DFT results

Calculations on MoN$_{28}$Si$_{14}$W$_6$ [#146] with r2SCAN+rVV10 yield a total magnetic moment per atom of 0.0 μ_B/atom.
With r2SCAN meta-GGA, we obtain for Be$_2$Si$_2$TaZr [#164] a total magnetic moment per atom of 0.0 μ_B/atom.
With r2SCAN meta-GGA, we obtain for Cr$_3$K$_2$S$_6$ [#12] (remark: the magnetic order is undecided) a total magnetic moment per atom of 0.7 μ_B/atom.
Calculations on Au$_2$Rh$_2$Ti$_3$ [#139] with r2SCAN meta-GGA (remark: the magnetic order is undecided) yield a total magnetic moment per atom of 0.2 μ_B/atom.
Calculations on Nb$_2$PdSe$_6$ [#14] with r2SCAN+rVV10 yield a total magnetic moment per atom of 0.0 μ_B/atom.
Calculations on In3GaGeTe4 [Pa-3] with r2SCAN+rVV10 yield a total magnetic moment per atom of 0.0 μ_B/atom.
With r2SCAN meta-GGA, we obtain for LaO$_3$ [#63] (remark: the magnetic order is undecided) a total magnetic moment per atom of 0.0 μ_B/atom.
With r2SCAN+rVV10, we obtain for Ga$_2$Ge$_2$N$_2$NaTh$_2$ [#166] a total magnetic moment per atom of 0.0 μ_B/atom.
Calculations on CsY2AgSe4 [Cmcm] with r2SCAN+rVV10 yield a total magnetic moment per atom of 0.0 μ_B/atom.
With HSE06 hybrid DFT, we obtain for TlDyO2 [R-3m] (remark: 4f moments left out) a total magnetic moment per atom of 0.0 μ_B/atom.
With r2SCAN meta-GGA, we obtain for Mn4Co4Rh4SnSb3 [P4/mmm] a total magnetic moment per atom of 1.4 μ_B/atom.
With r2SCAN+U+rVV10, we obtain for AlBiMn$_2$O$_8$Pb [#12] a total magnetic moment per atom of 0.0 μ_B/atom.
Calculations on Rh$_2$ScTe$_2$Y [#122] with r2SCAN+rVV10 yield a total magnetic moment per atom of 0.0 μ_B/atom.
With r2SCAN+rVV10, we obtain for Ca9YCu8O16Cl4 [Cmmm] a total magnetic moment per atom of 0.0 μ_B/atom.
With r2SCAN+rVV10, we obtain for K$_{13}$S$_{40}$Sc$_{24}$ [#8] a total magnetic moment per atom of 0.0 μ_B/atom.
With HSE06 hybrid DFT, we obtain for Al$_7$BC$_{16}$N$_8$Si$_{16}$ [#156] a total magnetic moment per atom of 0.0 μ_B/atom.
With r2SCAN meta-GGA, we obtain for WCrSn [I4/mmm] a total magnetic moment per atom of 0.0 μ_B/atom.
With r2SCAN+U, we obtain for Ca$_3$O$_4$V [#139] a total magnetic moment per atom of 0.0 μ_B/atom.
With r2SCAN meta-GGA, we obtain for C$_8$Ge$_3$Mo$_6$Ti$_2$V$_2$Zn [#8] a total magnetic moment per atom of 0.0 μ_B/atom.
With r2SCAN meta-GGA, we obtain for Bi$_2$HfMg [#164] a total magnetic moment per atom of 0.0 μ_B/atom.
Calculations on As$_{15}$BeIn$_{15}$S [#160] with HSEsol yield a total magnetic moment per atom of 0.0 μ_B/atom.
With r2SCAN+rVV10, we obtain for Al2SbAs [P-4m2] a total magnetic moment per atom of 0.0 μ_B/atom.
Calculations on La$_2$MnN$_3$ [#71] with r2SCAN+rVV10 yield a total magnetic moment per atom of 0.0 μ_B/atom.
Calculations on In2SeS [R3m] with r2SCAN+rVV10 yield a total magnetic moment per atom of 0.0 μ_B/atom.
With rev-vdW-DF2, we obtain for WMoS4 [Pmma] a total magnetic moment per atom of 0.0 μ_B/atom.
Calculations on weberite-type La$_3$NbO$_7$ [#62] with HSE06 hybrid DFT yield a total magnetic moment per atom of 0.0 μ_B/atom.
With r2SCAN meta-GGA, we obtain for PaPt [#63] (remark: the magnetic order is undecided) a total magnetic moment per atom of 0.4 μ_B/atom.
Calculations on BeN$_4$Si$_2$Zn [#7] with HSE06 hybrid DFT yield a total magnetic moment per atom of 0.0 μ_B/atom.
With SCAN, we obtain for Ba$_2$F$_7$Tl [#148] a total magnetic moment per atom of 0.0 μ_B/atom.
Calculations on Nd$_2$O$_4$Pd [#139] with r2SCAN meta-GGA (remark: 4f moments left out) yield a total magnetic moment per atom of 0.0 μ_B/atom.
With r2SCAN+rVV10, we obtain for Hf9PdZn3Pb [P63/mmc] a total magnetic moment per atom of 0.0 μ_B/atom.
Calculations on wurtzite germanium carbide with r2SCAN+rVV10 yield a total magnetic moment per atom of 0.0 μ_B/atom.